Calculated properties

[r²SCAN] Al₅Au₃Ca₂ in #36: formation energy from the elements = -0.6 eV atom⁻¹
[r²SCAN+rVV10] C17H12O5 in P-1: formation energy from the elements = -0.2 eV atom⁻¹
[r²SCAN] Ca3Ni4Al2 in C2/m: formation energy from the elements = -0.3 eV atom⁻¹
[r²SCAN] TiK₃OF₅ in #8: formation energy from the elements = -3.3 eV atom⁻¹
[r²SCAN] Ti₃Hf₂Ge₄ in #14: formation energy from the elements = -0.8 eV atom⁻¹
[r²SCAN] Ba2Pd4AgSb3 in P-4m2: formation energy from the elements = -0.8 eV atom⁻¹
[r²SCAN] AgMgZnF6 in C2/c: formation energy from the elements = -2.5 eV atom⁻¹
[r²SCAN+U] Ni₂La₃SrO₈ in #38: formation energy from the elements = -2.9 eV atom⁻¹
[r²SCAN] InZrPt₂ in #194: formation energy from the elements = -1.0 eV atom⁻¹
[r²SCAN+U] CuLi₄P₆O₁₈ in #1: formation energy from the elements = -2.4 eV atom⁻¹
[r²SCAN] CuInCrS4 in Imma: formation energy from the elements = -0.7 eV atom⁻¹
[r²SCAN] GaZn₁₁Mg in #12: formation energy from the elements = 0.0 eV atom⁻¹
[r²SCAN] BaCN₂ in #152: formation energy from the elements = -0.9 eV atom⁻¹; vs measured: BaCN2 (phase not stated): formation enthalpy -63.6 kcal/mol (298 K)
[r²SCAN] MgSc₂La₅ in #107: formation energy from the elements = 0.0 eV atom⁻¹
[r²SCAN] Ga₂Ba₄NaB₈O₁₈Br₃ in #102: formation energy from the elements = -2.7 eV atom⁻¹
[r²SCAN] Rh₄Hf₃Sc in #47: formation energy from the elements = -0.9 eV atom⁻¹
[r²SCAN] Pd₄MgLa₂Sb₃ in #115: formation energy from the elements = -1.0 eV atom⁻¹
[r²SCAN+rVV10] SnHgK₂S₄ in #5: formation energy from the elements = -0.9 eV atom⁻¹
[r²SCAN] YAl2Ge2 in P-3m1: formation energy from the elements = -0.5 eV atom⁻¹
[r²SCAN] V2Pd6Zn in Fmmm: formation energy from the elements = -0.3 eV atom⁻¹
[r²SCAN] Sr6MgIn in I4/mmm: formation energy from the elements = -0.2 eV atom⁻¹
[r²SCAN+rVV10] C₃H₂Cl₃N₃ in #14: formation energy from the elements = -0.1 eV atom⁻¹
[r²SCAN] PaBiBa₂O₆ in #225: formation energy from the elements = -2.9 eV atom⁻¹
[r²SCAN+rVV10] Ag₂RbAsS₄ in #121: formation energy from the elements = -0.5 eV atom⁻¹